Computed values

PBEsol on HSE06 geometries run on diamond cubic Si [Fd-3m], Bi on Si's site next to C on Si's site, charge 0, spin 1/2, about C3v symmetry, nucleus: Si with 4 Si at 2.35 to 2.36 Å, 3.45 Å from the atom with the most spin, mean of 3 alike finished: integrated spin magnetization in the atom's Voronoi volume = 0.013 electrons
HSE06 run on 4H-carborundum, C antisite on the Si site neighboring a C antisite on the Si site, 4H polytype, charge +1, spin 1/2, on the quasi-cubic site of Si and the quasi-cubic site of Si, about C1 symmetry, nucleus: Si with 4 C at 1.86 to 1.91 Å, 1.91 Å from the atom with the most spin finished: integrated spin magnetization in the atom's Voronoi volume = 0.014 electrons, s-projected spin magnetization within the atom's PAW sphere = -0.004 electrons, p-projected spin magnetization within the atom's PAW sphere = -0.008 electrons, d-orbital spin population in the atom's PAW sphere = 0.011 electrons
r2SCAN on HSE06 geometries run on monoclinic HfO2 [P21/c], Y on Hf's site next to interstitial Li, charge -1, spin 1/2, about C1 symmetry, nucleus: Y with 7 O at 2.16 to 2.33 Å, part of the defect, 3.51 Å from the atom with the most spin (remark: this charge is never the stable one) finished: integrated spin magnetization in the atom's Voronoi volume = 0.000 electrons
DD-PBE0 on HSE06 geometries run on rutile tin(IV) oxide, substitutional N impurity at the O site neighboring a substitutional N impurity at the O site, charge +2, spin 1, about C1 symmetry, nucleus: Sn with 5 O at 2.00 to 2.06 Å and 1 N at 2.26 Å, 3.17 Å from the atom with the most spin finished: integrated spin magnetization in the atom's Voronoi volume = 0.028 electrons
r2SCAN on HSE06 geometries run on HfZrO4 (hafnium zirconate) [Pc], substitutional F impurity at the O site neighboring a substitutional Ti impurity at the Hf site, polar orthorhombic phase, Hf and Zr in alternate (001) planes, charge 0, spin 1/2, on the O site with 2 Hf and 1 Zr at a mean 2.11 Å, about C1 symmetry, nucleus: Ti with 6 O at 2.02 to 2.43 Å and 1 F at 2.15 Å, part of the defect and with the most spin finished: integrated spin magnetization in the atom's Voronoi volume = 0.887 electrons